Formula & Symmetry & Case & Method & Remark & Result \\
\hline
α-cristobalite SiO2(101) with 4.9 single silanols per nm² & - & C atom (bonded to H, 2 C and Ga; one of 3 alike) of intact adsorbed Ga(iPr)3, coverage 0.61 per nm² & r2SCAN on r2SCAN+rVV10 geometries & - & Bader charge on C in the ground state -0.28 e; C Bader charge (core-hole state, incl. hole charge) -1.09 e; core-hole-induced increase in the adsorbate's Bader electron count (overestimates CT) 0.06; range of initial-state C 1s core-level shifts among like atoms (max − min) 0.35 eV \\
2H-MoS2 & P63/mmc & C on S's site next to P on S's site, 2H polytype, at the measured lattice, charge -1, atom: C with 3 Mo at 2.01 Å and 1 P at 2.10 Å, part of the defect & r²SCAN & - & ground-state Bader charge of C -0.98 e \\
hydroxylated wurtzite ZnO(0001) (5.6 bridging OH/nm²) & - & C atom (in C9H17N2Zr; bonded to H, 2 C and Zr; one of 5 alike) of the adsorbed product of the step O-H* + ZrCp(NMe2)3 → O-Zr(C5H5)(NMe2)2* + HNMe2, surface coverage 0.92 nm⁻² & r2SCAN on r2SCAN+rVV10 geometries & the slab has an unscreened polarization field; the product may have lower forms & Bader charge on C in the ground state -0.17 e; C Bader charge (core-hole state, incl. hole charge) -1.27 e; core-hole-induced increase in the adsorbate's Bader electron count (overestimates CT) 0.23; range of initial-state C 1s core-level shifts among like atoms (max − min) 0.10 eV \\
Y2O3(111) (bixbyite, clean surface) & - & C atom (in C3H9Si; bonded to 3 H and Si; one of 2 alike) of reacted SiMe3Cl (split into C3H9Si (on O and Y) and Cl (on Y)), surface coverage 0.52 nm⁻² & r2SCAN on r2SCAN+rVV10 geometries & other products may be lower & Bader charge on C in the ground state -0.79 e; C Bader charge (core-hole state, incl. hole charge) -1.43 e; core-hole-induced increase in the adsorbate's Bader electron count (overestimates CT) 0.10; range of initial-state C 1s core-level shifts among like atoms (max − min) 0.11 eV \\
amorphous HfO2 with 6.7 OH per nm² & - & C atom (in a molecule with no bond to the surface; bonded to 3 H and C; one of 2 alike) of intact adsorbed 3-hexyne, coverage 0.84 per nm² & r2SCAN on r2SCAN+rVV10 geometries & one small patch, and a learned potential made the glass & Bader charge on C in the ground state 0.09 e; C Bader charge (core-hole state, incl. hole charge) -1.09 e; core-hole-induced increase in the adsorbate's Bader electron count (overestimates CT) 0.08; range of initial-state C 1s core-level shifts among like atoms (max − min) 0.28 eV \\
hydroxylated anatase TiO2(001), with 4.7 terminal OH per nm² & - & C atom (bonded to 3 H and C) of intact adsorbed butanal, coverage 0.78 per nm² & r2SCAN on r2SCAN+rVV10 geometries & the real surface's full reconstruction is left out; at best metastable, as a reacted form is lower; a bond of the surface opens & Bader charge on C in the ground state 0.03 e; C Bader charge (core-hole state, incl. hole charge) -1.11 e; core-hole-induced increase in the adsorbate's Bader electron count (overestimates CT) 0.11 \\
InGaZnO4 (amorphous, 6.9 surface OH per nm²) & - & C atom (in a molecule with no bond to the surface; bonded to H, 2 C and Co; one of 5 alike) of intact adsorbed CoCp(CO)2, surface coverage 0.86 nm⁻² & r2SCAN on r2SCAN+rVV10 geometries & one small patch, and a learned potential made the glass; the surface is metastable, as it has a lower form & Bader charge on C in the ground state -0.06 e; C Bader charge (core-hole state, incl. hole charge) -1.24 e; core-hole-induced increase in the adsorbate's Bader electron count (overestimates CT) 0.08; range of initial-state C 1s core-level shifts among like atoms (max − min) 0.34 eV \\
hydroxylated monoclinic ZrO2(001), with 7.5 bridging OH per nm² & - & C atom (in C2H3O2; bonded to 2 O and C) of reacted acetic acid (split into C2H3O2 (on Zr) and H (on O)), coverage 0.93 per nm² & r2SCAN on r2SCAN+rVV10 geometries & other products may be lower; less sure, as electrons probably drifted into a level that the hole pulls down & C Bader charge (core-hole state, incl. hole charge) 0.48 e; core-hole-induced increase in the adsorbate's Bader electron count (overestimates CT) 0.20 \\
4H-carborundum & No. 186 & scandium on the silicon site paired with chlorine on the carbon site, 4H polytype, +2 charge state, at the C site with 4 Si neighbors at 1.89 Å and the Si site with 4 C neighbors at 1.88–1.89 Å & r²SCAN & - & average Bader charge of 3 C atoms 2.4 Å from the defect center -2.60 e; average Bader charge of 3 Si atoms 3.0 Å from the defect center 2.70 e; average Bader charge of 4 C atoms 3.4 Å from the defect center -2.73 e; Bader effective charge of an individual C atom at a distance of 3.6 Å from the defect center -2.63 e; average Bader charge of 3 Si atoms 3.6 Å from the defect center 2.70 e; average Bader charge of 3 C atoms 4.3 Å from the defect center -2.72 e \\
bare Cu(111) slab & - & C atom (bonded to N and 3 C) of intact adsorbed tBuNHNH2, surface coverage 1.14 nm⁻² & r2SCAN on r2SCAN+rVV10 geometries & - & Bader charge on C in the ground state 0.35 e \\
p(2×2) asymmetric-dimer phase of clean Si0.5Ge0.5(100) & - & C atom (bonded to 2 H, C and Zn; one of 2 alike) of intact adsorbed ZnEt2, surface coverage 0.82 nm⁻² & r2SCAN on r2SCAN+rVV10 geometries & one random arrangement of the alloy; at best metastable, as a reacted form is lower & Bader charge on C in the ground state -0.32 e; C Bader charge (core-hole state, incl. hole charge) -1.16 e; core-hole-induced increase in the adsorbate's Bader electron count (overestimates CT) 0.16 \\
(2×1)-reconstructed bare diamond(100) surface with unbuckled dimers & - & surface C atom (bonded to 3 C, and to C of the adsorbate; 0.1 Å above the adsorbate-free surface's top heavy atom; one of 3 alike) beside intact adsorbed acetylacetone (enol), surface coverage 0.99 nm⁻² & r2SCAN on r2SCAN+rVV10 geometries & at best metastable, as a reacted form is lower & Bader charge on C in the ground state -0.03 e; C Bader charge (core-hole state, incl. hole charge) -0.91 e; range of initial-state C 1s core-level shifts among like atoms (max − min) 0.16 eV \\
bare Mo(110) slab & - & C atom (bonded to O and 3 C; C-O 1.42 Å, C-C 1.53 Å) of intact adsorbed Hf(OtBu)4, surface coverage 0.65 nm⁻² & r2SCAN on r2SCAN+rVV10 geometries & the hole is probably overscreened in this small cell; a charge-transfer final state, so the main line may lie higher & C Bader charge (core-hole state, incl. hole charge) -0.50 e; core-hole-induced increase in the adsorbate's Bader electron count (overestimates CT) 0.57 \\
beta-Si3N4 (0001) (clean surface) & - & C atom (in C5MoO5; bonded to O and Mo, and to N of the surface; C-O 1.27 Å, C-Mo 2.06 Å, C-surface N 1.44 Å) of reacted Mo(CO)6 (split into C5MoO5 (on N and Si) and CO (on N and Si)), surface coverage 0.67 nm⁻² & r2SCAN on r2SCAN+rVV10 geometries & the surface is metastable, as it has a lower form; other products may be lower & Bader charge on C in the ground state 0.98 e \\
bare Ir(111) slab & - & C atom (bonded to 3 C) of intact adsorbed (1,5-cyclooctadiene)(ethylcyclopentadienyl)iridium, surface coverage 0.63 nm⁻² & r2SCAN on r2SCAN+rVV10 geometries & partly dissociated, with a bond stretched by over 18% & Bader charge on C in the ground state -0.05 e \\
AlSb & F-43m & C on Sb's site at the intrinsic stacking fault on (111), charge -1 & r2SCAN (VASP) & - & Bader charge of C at the site nearest the fault plane -2.8 e; d_min(C–Al) at the site closest to the fault plane 2.045 Å; off-center displacement of C at the site closest to the fault plane 0.01 Å; carbon Bader net charge away from the fault (bulk-like site) -2.8 e; smallest carbon–aluminum separation well away from the fault 2.045 Å; C off-site displacement (far from the fault plane) 0.01 Å \\